1. hexagonal Pd$_{6}$In$_{2}$SnSb (P$\bar{6}$m2): PBEsol+DMFT largest persistent d-electron local moment in the paramagnet 0.022 μ_B, largest instantaneous d-shell magnetic moment 0.691 μ_B, quasiparticle mass enhancement factor m*/m$_{b}$ 1.016
2. tetragonal Ti$_{2}$FeAuCo$_{2}$Al$_{2}$ (P$\bar{4}$m2), (001) biaxial strain, ε = -0.75%: PBEsol+DMFT largest persistent d-electron local moment in the paramagnet 0.657 μ_B, largest instantaneous d-shell magnetic moment 1.673 μ_B, quasiparticle mass enhancement factor m*/m$_{b}$ 1.768
3. hexagonal TiMo$_{2}$Se$_{2}$Te$_{4}$ (P$\bar{6}$m2): PBEsol+DMFT largest persistent d-electron local moment in the paramagnet 0.154 μ_B, largest instantaneous d-shell magnetic moment 1.784 μ_B, quasiparticle mass enhancement factor m*/m$_{b}$ 1.122
4. tetragonal CrAu$_{2}$Ni (I$\bar{4}$m2): PBEsol+DMFT largest persistent d-electron local moment in the paramagnet 4.134 μ_B, largest instantaneous d-shell magnetic moment 4.252 μ_B
5. tetragonal Rb$_{2}$MoOCl$_{5}$ (I4mm), lattice parameters set to K$_{2}$MoOCl$_{5}$ values: PBEsol+DMFT largest persistent d-electron local moment in the paramagnet 0.926 μ_B, largest instantaneous d-shell magnetic moment 1.733 μ_B
6. Mn2Ni4PtPd (Pmmm): PBEsol+DMFT largest persistent d-electron local moment in the paramagnet 3.719 μ_B, largest instantaneous d-shell magnetic moment 3.849 μ_B
7. orthorhombic LiMnPO (Pmma): PBEsol+DMFT largest persistent d-electron local moment in the paramagnet 3.111 μ_B, largest instantaneous d-shell magnetic moment 3.349 μ_B
8. tetragonal Mn$_{4}$NiAl$_{5}$ (P4/mmm), (100) biaxial strain, ε = -1%: PBEsol+DMFT largest persistent d-electron local moment in the paramagnet 2.461 μ_B, largest instantaneous d-shell magnetic moment 2.899 μ_B
9. tetragonal Cr$_{5}$Ir (P4/mmm), (100) biaxial strain, ε = -2%: PBEsol+DMFT largest persistent d-electron local moment in the paramagnet 0.831 μ_B, largest instantaneous d-shell magnetic moment 2.221 μ_B, quasiparticle mass enhancement factor m*/m$_{b}$ 1.559
10. trigonal PbFe$_{2}$F$_{6}$ (P$\bar{3}$1m): PBEsol+DMFT largest persistent d-electron local moment in the paramagnet 3.917 μ_B, largest instantaneous d-shell magnetic moment 3.928 μ_B
11. HfZrMoTiO8 (P222): PBEsol+DMFT largest persistent d-electron local moment in the paramagnet 1.778 μ_B, largest instantaneous d-shell magnetic moment 2.135 μ_B
12. trigonal SrCoGaO$_{6}$ (P$\bar{3}$1c): PBEsol+DMFT largest persistent d-electron local moment in the paramagnet 1.568 μ_B, largest instantaneous d-shell magnetic moment 2.207 μ_B
13. rhombohedral RuPt$_{2}$AgAl$_{4}$ (R$\bar{3}$m): PBEsol+DMFT largest persistent d-electron local moment in the paramagnet 0.048 μ_B, largest instantaneous d-shell magnetic moment 1.366 μ_B, quasiparticle mass enhancement factor m*/m$_{b}$ 1.042
14. monoclinic Fe$_{6}$PtPd (C2/m), P4/mmm site ordering: PBEsol+DMFT largest persistent d-electron local moment in the paramagnet 2.063 μ_B, largest instantaneous d-shell magnetic moment 2.528 μ_B
15. Ag4Co3IrTe8 (R-3m): PBEsol+DMFT largest persistent d-electron local moment in the paramagnet 0.128 μ_B, largest instantaneous d-shell magnetic moment 1.314 μ_B, quasiparticle mass enhancement factor m*/m$_{b}$ 1.158
16. hexagonal HfTiAsP (P6$_{3}$mc): PBEsol+DMFT largest persistent d-electron local moment in the paramagnet 0.109 μ_B, largest instantaneous d-shell magnetic moment 1.613 μ_B, quasiparticle mass enhancement factor m*/m$_{b}$ 1.121
17. monoclinic Mo$_{2}$Ru$_{7}$Co$_{3}$ (Pm): PBEsol+DMFT largest persistent d-electron local moment in the paramagnet 0.398 μ_B, largest instantaneous d-shell magnetic moment 1.768 μ_B, quasiparticle mass enhancement factor m*/m$_{b}$ 1.354
18. tetragonal Ba$_{4}$CuO$_{5}$ (I4/m), lattice parameters set to Ca$_{4}$CuO$_{5}$ values: PBEsol+DMFT largest persistent d-electron local moment in the paramagnet 0.825 μ_B, largest instantaneous d-shell magnetic moment 0.925 μ_B
19. trigonal RbCuScF$_{6}$ (P312), lattice parameters set to RbCuAlF$_{6}$ values: PBEsol+DMFT largest persistent d-electron local moment in the paramagnet 0.955 μ_B, largest instantaneous d-shell magnetic moment 0.979 μ_B
20. orthorhombic Hf$_{4}$Fe$_{3}$Pt (Pmmm): PBEsol+DMFT largest persistent d-electron local moment in the paramagnet 0.595 μ_B, largest instantaneous d-shell magnetic moment 1.751 μ_B, quasiparticle mass enhancement factor m*/m$_{b}$ 1.679
21. cubic TaMn$_{2}$Ga (Fm$\bar{3}$m): PBEsol+DMFT largest persistent d-electron local moment in the paramagnet 1.349 μ_B, largest instantaneous d-shell magnetic moment 2.361 μ_B, quasiparticle mass enhancement factor m*/m$_{b}$ 2.650
22. trigonal LiRhSe$_{2}$ (P$\bar{3}$m1), at 4 GPa: PBEsol+DMFT largest persistent d-electron local moment in the paramagnet 0.036 μ_B, largest instantaneous d-shell magnetic moment 1.164 μ_B
23. tetragonal Ti$_{2}$FeIrCo$_{2}$Al$_{2}$ (P$\bar{4}$m2): PBEsol+DMFT largest persistent d-electron local moment in the paramagnet 0.348 μ_B, largest instantaneous d-shell magnetic moment 1.653 μ_B, quasiparticle mass enhancement factor m*/m$_{b}$ 1.562
24. orthorhombic CuCo$_{2}$Sn$_{2}$ (Pmma): PBEsol+DMFT largest persistent d-electron local moment in the paramagnet 0.267 μ_B, largest instantaneous d-shell magnetic moment 1.377 μ_B, quasiparticle mass enhancement factor m*/m$_{b}$ 1.465
25. PtCo4Ni3 (P3m1): PBEsol+DMFT largest persistent d-electron local moment in the paramagnet 1.001 μ_B, largest instantaneous d-shell magnetic moment 1.694 μ_B, quasiparticle mass enhancement factor m*/m$_{b}$ 2.390
26. tetragonal LuNb$_{2}$Al$_{4}$ (I4/mmm), (001) biaxial strain, ε = +1%: PBEsol+DMFT largest persistent d-electron local moment in the paramagnet 0.105 μ_B, largest instantaneous d-shell magnetic moment 1.757 μ_B, quasiparticle mass enhancement factor m*/m$_{b}$ 1.073
27. tetragonal LaMo$_{2}$SiGeC (P4mm): PBEsol+DMFT largest persistent d-electron local moment in the paramagnet 0.137 μ_B, largest instantaneous d-shell magnetic moment 1.727 μ_B, quasiparticle mass enhancement factor m*/m$_{b}$ 1.108
28. tetragonal NiCo$_{3}$Ag$_{3}$Cu (P$\bar{4}$m2): PBEsol+DMFT largest persistent d-electron local moment in the paramagnet 1.553 μ_B, largest instantaneous d-shell magnetic moment 1.821 μ_B, quasiparticle mass enhancement factor m*/m$_{b}$ 7.199
29. BaSrYFeO6 (F-43m): PBEsol+DMFT largest persistent d-electron local moment in the paramagnet 2.902 μ_B, largest instantaneous d-shell magnetic moment 3.162 μ_B
30. C15 NbCo2 (Fd-3m): PBEsol+DMFT largest persistent d-electron local moment in the paramagnet 0.269 μ_B, largest instantaneous d-shell magnetic moment 1.755 μ_B, quasiparticle mass enhancement factor m*/m$_{b}$ 1.404
31. LaTiP2 (R-3m, rhombohedral): PBEsol+DMFT largest persistent d-electron local moment in the paramagnet 0.149 μ_B, largest instantaneous d-shell magnetic moment 1.551 μ_B, quasiparticle mass enhancement factor m*/m$_{b}$ 1.134
32. hexagonal MoCoGaC (P6$_{3}$mc): PBEsol+DMFT largest persistent d-electron local moment in the paramagnet 0.046 μ_B, largest instantaneous d-shell magnetic moment 1.729 μ_B, quasiparticle mass enhancement factor m*/m$_{b}$ 1.170